{"compound": "trigonal Pb5SnSe6", "space_group": "P-3m1, no. 164", "system": "neutral lead monovacancy (V_Pb) (site 2 of 3), supercell of 36 atoms", "method": "DFT (r2SCAN)", "remark": "doubtful: the moment doesn't fit the electron count, so bands are partly filled on this k-mesh", "net spin magnetisation per cell [μ_B]": 1.779, "maximum local spin moment [μ_B]": 0.107}
{"compound": "orthorhombic Na2YbCdSb2", "space_group": "Pmc21, no. 26", "system": "silver atom occupying a cadmium lattice site (Ag_Cd), 1 out of 4", "method": "hybrid DFT (HSE06)", "remark": "doubtful; 4f moments left out", "net spin magnetisation per cell [μ_B]": 0.000, "maximum local spin moment [μ_B]": 0.000}
{"compound": "VSn4S3Se7", "space_group": "P3m1", "system": "Bi substituting for Sn (site 2 of 4), 1 in 12", "method": "HISS", "remark": "doubtful: the cells may differ in a second way, such as a distortion that only some of them made, so their differences needn't come from the stated change", "net spin magnetisation per cell [μ_B]": 3.557}
{"compound": "cubic molybdenum dioxide", "space_group": "Fm-3m, no. 225", "system": "fluorine atom occupying an oxygen lattice site (F_O), 1 out of 32", "method": "DFT (r2SCAN)", "net spin magnetisation per cell [μ_B]": 31, "maximum local spin moment [μ_B]": 1.405}
{"compound": "tetragonal WMn2Si", "space_group": "P4/mmm, no. 123", "system": "neutral silicon monovacancy (V_Si), supercell of 32 atoms", "method": "DFT (r2SCAN)", "remark": "doubtful: the moment doesn't fit the electron count, so bands are partly filled on this k-mesh", "net spin magnetisation per cell [μ_B]": 5.037, "maximum local spin moment [μ_B]": 0.928}
{"compound": "ramsdellite titanium dioxide", "space_group": "Pnma, no. 62", "system": "iridium atom occupying a titanium lattice site (Ir_Ti), 1 out of 8", "method": "r²SCAN+rVV10", "net spin magnetisation per cell [μ_B]": 1, "maximum local spin moment [μ_B]": 0.517}
{"compound": "zinc-blende BeSe", "space_group": "F-43m", "system": "Ge substituting for Se, 1 in 27", "method": "DFT-PBEsol", "net spin magnetisation per cell [μ_B]": 2, "maximum local spin moment [μ_B]": 0.419}
{"compound": "orthorhombic Cs2CdS2", "space_group": "Ibam, no. 72", "system": "chlorine atom occupying a sulfur lattice site (Cl_S), 1 out of 12", "method": "DFT (LDA)", "remark": "doubtful: the moment doesn't fit the electron count, so bands are partly filled on this k-mesh", "net spin magnetisation per cell [μ_B]": 0.889, "maximum local spin moment [μ_B]": 0.230}
{"compound": "tetragonal GaAl3N4", "space_group": "P-4m2, no. 115", "system": "cadmium atom occupying an aluminum lattice site (Cd_Al) (site 2 of 2), 1 out of 24", "method": "DFT (r2SCAN)", "net spin magnetisation per cell [μ_B]": 1, "maximum local spin moment [μ_B]": 0.166}
{"compound": "Ba2BiTaO6", "space_group": "R-3", "system": "La substituting for Ba, 1 in 8", "method": "TM", "net spin magnetisation per cell [μ_B]": 1, "maximum local spin moment [μ_B]": 0.301}
{"compound": "trigonal Mg3MnN3", "space_group": "P-3, no. 147", "system": "neutral hydrogen interstitial (H_i), supercell of 42 atoms", "method": "PBEsol+U", "net spin magnetisation per cell [μ_B]": 1, "maximum local spin moment [μ_B]": 2.597}
{"compound": "orthorhombic Zn4S3Se", "space_group": "Pmc21, no. 26", "system": "gallium atom occupying a zinc lattice site (Ga_Zn) (site 2 of 4), 1 out of 16", "method": "r²SCAN+D3(BJ)", "remark": "doubtful: the moment doesn't fit the electron count, so bands are partly filled on this k-mesh", "net spin magnetisation per cell [μ_B]": 0.766, "maximum local spin moment [μ_B]": 0.211}
{"compound": "monoclinic CsLiMgS2", "space_group": "C2/m, no. 12", "system": "phosphorus atom occupying a sulfur lattice site (P_S) (5-fold site), 1 out of 12", "method": "r²SCAN+rVV10", "net spin magnetisation per cell [μ_B]": 1, "maximum local spin moment [μ_B]": 0.502}
{"compound": "monoclinic In6GaAlN8", "space_group": "Cm, no. 8", "system": "neutral nitrogen monovacancy (V_N) (site 4 of 8), supercell of 32 atoms", "method": "vdW-DF2", "remark": "doubtful", "net spin magnetisation per cell [μ_B]": 0.094, "maximum local spin moment [μ_B]": 0.011}
{"compound": "normal spinel nickel aluminate", "system": "germanium atom occupying an aluminum lattice site (Ge_Al), 1 out of 16", "method": "r²SCAN+rVV10", "net spin magnetisation per cell [μ_B]": 15}
{"compound": "tetragonal tin disulfide", "space_group": "I41/amd, no. 141", "system": "iron atom occupying a tin lattice site (Fe_Sn), 1 out of 8", "method": "AM05+U+SOC", "net spin magnetisation per cell [μ_B]": 1.999, "maximum local spin moment [μ_B]": 2.430, "largest magnitude of the atomic orbital moment μ_L [μ_B]": 0.033}
{"compound": "orthorhombic LaBiAl2O6", "space_group": "Imm2, no. 44", "system": "phosphorus atom occupying an oxygen lattice site (P_O) (site 2 of 3), P doping level: 4.17%", "method": "r²SCAN+D3(BJ)", "net spin magnetisation per cell [μ_B]": 1, "maximum local spin moment [μ_B]": 0.258}
{"compound": "delafossite CuInO2", "space_group": "R-3m", "system": "Er substituting for In, 1 in 7", "method": "DFT (r2SCAN)", "net spin magnetisation per cell [μ_B]": 3, "maximum local spin moment [μ_B]": 2.939}
{"compound": "rhombohedral Ca2BiTaO6", "space_group": "R-3, no. 148", "system": "tin atom occupying a bismuth lattice site (Sn_Bi), 1 out of 4", "method": "MS-B86bl", "remark": "doubtful", "net spin magnetisation per cell [μ_B]": 0.407, "maximum local spin moment [μ_B]": 0.148}
{"compound": "tetragonal Li2CaHfF8", "space_group": "I-4, no. 82", "system": "neutral interstitial hafnium (Hf_i), supercell of 24 atoms", "method": "r²SCAN+rVV10", "net spin magnetisation per cell [μ_B]": 2, "maximum local spin moment [μ_B]": 0.274}
{"compound": "alpha-vanadium pentoxide", "system": "manganese atom occupying a vanadium lattice site (Mn_V), 1 out of 8", "method": "PBEsol+U", "net spin magnetisation per cell [μ_B]": 2, "maximum local spin moment [μ_B]": 2.033}
{"compound": "NiAs-type PtSn", "space_group": "P63/mmc", "system": "Fe substituting for Pt, 1 in 16", "method": "OFR2", "remark": "doubtful", "net spin magnetisation per cell [μ_B]": 2.133}
{"compound": "orthorhombic Cs2Pt3Se4", "space_group": "Fmmm, no. 69", "system": "phosphorus atom occupying a selenium lattice site (P_Se), 1 out of 16", "method": "DFT (r2SCAN)", "net spin magnetisation per cell [μ_B]": 1, "maximum local spin moment [μ_B]": 0.203}
{"compound": "trigonal BaScV2O8", "space_group": "P-3m1, no. 164", "system": "neutral antisite scandium on the vanadium sublattice (Sc_V), supercell of 36 atoms", "method": "hybrid DFT (HSE06)", "net spin magnetisation per cell [μ_B]": 5, "maximum local spin moment [μ_B]": 1.353}
{"compound": "Sr3SiO5", "space_group": "P4/ncc", "system": "In substituting for Sr (6-fold site), 1 in 12", "method": "DFT (r2SCAN)", "net spin magnetisation per cell [μ_B]": 1, "maximum local spin moment [μ_B]": 0.179}
{"compound": "trigonal GaAl4BN6", "space_group": "P3, no. 143", "system": "neutral gallium monovacancy (V_Ga), supercell of 72 atoms", "method": "DFT-PBEsol", "net spin magnetisation per cell [μ_B]": 3, "maximum local spin moment [μ_B]": 0.404}
{"compound": "rhombohedral FrPbF3", "space_group": "R3c, no. 161", "system": "bismuth atom occupying a lead lattice site (Bi_Pb), 1 out of 6", "method": "PBEsol+SOC", "remark": "doubtful: the moment doesn't fit the electron count, so bands are partly filled on this k-mesh", "net spin magnetisation per cell [μ_B]": 0.527, "maximum local spin moment [μ_B]": 0.174, "largest magnitude of the atomic orbital moment μ_L [μ_B]": 0.059}
{"compound": "La6IrO12", "space_group": "R-3", "system": "neutral O vacancy (next to 1 Ir), 38-atom cell", "method": "DFT (r2SCAN)", "net spin magnetisation per cell [μ_B]": 4, "maximum local spin moment [μ_B]": 1.015}
{"compound": "Ga2SeS", "system": "arsenic atom occupying a sulfur lattice site (As_S) in a sheet, 1 out of 8", "method": "DFT (r2SCAN)", "net spin magnetisation per cell [μ_B]": 1, "maximum local spin moment [μ_B]": 0.270}
{"compound": "trigonal InAl5Sb6", "space_group": "P3m1, no. 156", "system": "neutral aluminum monovacancy (V_Al) (site 1 of 5), supercell of 48 atoms", "method": "TASK", "remark": "doubtful", "net spin magnetisation per cell [μ_B]": 1.022}
{"compound": "cubic Fr2RbLuF6", "space_group": "Fm-3m, no. 225", "system": "oxygen atom occupying a fluorine lattice site (O_F), 1 out of 18", "method": "DFT-PBEsol", "net spin magnetisation per cell [μ_B]": 1, "maximum local spin moment [μ_B]": 0.828}
{"compound": "Mo2SSeTe2", "system": "neutral molybdenum monovacancy (V_Mo) (next to 1 S, 2 Se and 3 Te) in a sheet, supercell of 36 atoms", "method": "DFT-PBEsol", "remark": "doubtful: the moment doesn't fit the electron count, so bands are partly filled on this k-mesh", "net spin magnetisation per cell [μ_B]": 1, "maximum local spin moment [μ_B]": 0.170}